{"compound": "the gas-phase dissociative ionization e⁻ + Al(hfac) → Al + hfac⁺ (rearranged) + 2 e⁻", "system": "hfac: hexafluoroacetylacetonato", "method": "r2SCAN-D4//ωB97X-D3(BJ)", "remark": "not checked against measurements", "thermochemical threshold energy at 0 K [eV]": 15.25}